Computed values

We ran transition-state theory on optB88-vdW//r2SCAN+rVV10 on bis(acetylacetonato)dicarbonylruthenium adsorbed on a full inhibitor layer of acetic acid (bound by AcOH + OH* → C2H3O2* + H2O; 3.4 per nm²) on amorphous SiO2 with 4.1×10¹⁴ OH/cm² (10 Pa gas pressure, 1.45 nm² cell) (remark: not checked against measurements; crowded by its periodic images; one patch of a glass that a learned potential made; the slab has a lower form; with estimated vibrations) and found that its log10 of the equilibrium site occupancy (fraction of sites) by the intact molecule at 250 °C, neglecting reactions is -2.2.

When HfCl4 adsorbed on a full inhibitor layer of trimethoxy(propyl)silane (bound by Si(nPr)(OMe)3 + H* → SiC5H13O2* + CH4O; 2.5 per nm²) on amorphous HfO2 with 6.7×10¹⁴ OH/cm² (10 Pa gas pressure, 1.19 nm² cell) is calculated with transition-state theory on optB88-vdW//r2SCAN+rVV10 (remark: not checked against measurements; it binds more strongly between the inhibitors; one patch of a glass that a learned potential made; rates may be too high at low temperature; with estimated vibrations), the log10 of the equilibrium site occupancy (fraction of sites) by the intact molecule at 250 °C, neglecting reactions is -3.1.

We ran transition-state theory on optB88-vdW//r2SCAN+rVV10 on (1-ethyl-1,4-cyclohexadiene)(ethylbenzene)ruthenium adsorbed on a full inhibitor layer of butanal (bound by butanal → C4H8O*; 0.9 per nm²) on amorphous Si3N4 with 4.3×10¹⁴ cm⁻² NH2 and 4.3×10¹⁴ cm⁻² NH (10 Pa gas pressure, 1.16 nm² cell) (remark: not checked against measurements; one patch of a glass that a learned potential made; the slab has a lower form; with estimated vibrations) and found that its log10 of the equilibrium site occupancy (fraction of sites) by the intact molecule at 250 °C, neglecting reactions is -3.5.

When butanethiol adsorbed on amorphous MoO3 with 4.1 OH per nm² (a model of molybdenum's native oxide) (1.46 nm² cell, gas at 10 Pa) is calculated with transition-state theory on r2SCAN+rVV10 (remark: not checked against measurements; one patch of a glass that a learned potential made), the log10 of the equilibrium site occupancy (fraction of sites) by the intact molecule at 250 °C, neglecting reactions is -5.8.